DFT results

Task: estimate the harmonic transition-state theory on r²SCAN+rVV10//rev-vdW-DF2 result for the reaction NH2* + O* → NH* + OH* on Co/Si-terminated CoSi(100) (remark: the same calculation in rev-vdW-DF2 missed its lab check on barriers; the energy of spin polarization is rev-vdW-DF2's; the slab's lower magnetic state isn't used).
Answer: lg(kf/s⁻¹) at 200 °C, site-normalised, unit coverages 2.5, lg(kf/s⁻¹) at 300 °C, site-normalised, unit coverages 4.4, lg(kf/s⁻¹) at 400 °C, site-normalised, unit coverages 5.7 and common logarithm of the rate constant of the back reaction in s⁻¹ per site, at 300 °C and unit coverages 7.6

Q: What does B2GP-PLYP-D3(BJ)//ωB97X-D3(BJ) give for the loss of I⁻ from SiClI₂ on gas-phase electron attachment to leave neutral SiClI (remark: not checked against measurements)?
A: The thermodynamic threshold (T = 0 K) is -1.36 eV.

Task: estimate the RPBE//rev-vdW-DF2 result for the step with initial state cyclo[C(C(CH)(CH₂))CCHC(CH₃)CHCH]* and final state cyclo[C(C(CH)(CH₂))CCHC(CH₂)CHCH]* + H* on Ru (101̄5).
Answer: ETS − EIS, with the adsorbed reactant as initial state 0.76 eV

Task: estimate the r²SCAN+rVV10 result for a surface Si atom (bonded to 3 O, and to F of the adsorbate; 1.5 Å below the adsorbate-free surface's top heavy atom) beside reacted atomic F (bonded to the surface, from which CH3 came loose) on a-SiO₂ (4.1 Si-CH₃/nm²) (surface coverage 0.69 nm⁻²) (remark: one small patch, and a learned potential made the glass; other products may be lower).
Answer: shortest Si–O bond 1.60 Å, largest bonded Si–O distance 1.65 Å and surface–adsorbate Si–F bond length 1.58 Å

Task: estimate the HSE06 (partly with r²SCAN force constants) + T-matrix and Boltzmann transport result for Pt at the Al position (Pt_{Al}) in aluminum nitride (defect charge -3, Pt in a relaxed off-site position, scattering by free carriers excluded, 1e20 defects per cm³, mean over crystal directions) (remark: the same calculation in r2SCAN missed its lab check on dopants that give free carriers; the defect's scattering is probably a little low).
Answer: 200 K lattice thermal conductivity 91.6 W/(m K), 400 K lattice thermal conductivity 68.3 W/(m K) and 600 K lattice thermal conductivity 54.4 W/(m K)

Task: estimate the transition-state theory on optB88-vdW//r²SCAN+rVV10 result for the reaction Mo(PhEt)2 → C16H19Mo* + H* (by C-H scission; Mo(PhEt)2 = bis(ethylbenzene)molybdenum) at a full inhibitor layer of trimethoxy(propyl)silane (bound by Si(nPr)(OMe)3 → SiC5H13O2* + CH2O* + ½ H2; 2.0 per nm²) on clean tungsten (110) surface (surface cell area 1.48 nm², p = 10 Pa) (remark: not checked against measurements; the inhibitors move aside, over an unknown barrier; with estimated vibrations).
Answer: Arrhenius activation energy at 250 °C, relative to the adsorbed state 2.03 eV, log k (base 10, k in s⁻¹) for the surface reaction from the adsorbed state at 250 °C -7.9, log10 of the rate constant of the reverse reaction in s⁻¹ at 250 °C 7.4 and log10 of the probability of reaction per gas-surface collision at 250 °C -17.0

Task: estimate the PBEsol on r²SCAN geometries result for Sn diffusion by exchange with a vacancy in ruthenium aluminide [Pm3̄m] (replacing ruthenium, with a ruthenium-site vacancy as its partner) (remark: not checked against measurements; an upper bound; activation energies built on it missed their lab check).
Answer: migration barrier in all three dimensions 2.54 eV and maximum saddle-point energy of the dopant-moving jumps, with the lowest dopant–vacancy pair as zero 2.29 eV

Q: What does HSE06 hybrid DFT give for a substitutional Cl impurity (Cl_{Si}) in silicon?
A: The lowest charge state that is stable is 0.00 e.